Crystal & Case & Functional & Remark & Molecular adsorption energy (negative if bound) [eV] \\
\hline
bare amorphous HfO2 & tetrakis(dimethylamido)hafnium adsorbed on a full inhibitor layer of aniline (bound by aniline → C6H6N* + H*; 1.7 per nm²), 1.19 nm² cell & HSE06-D3(BJ)//r²SCAN+rVV10 & not checked against measurements; one patch of a glass that a learned potential made & -1.88 \\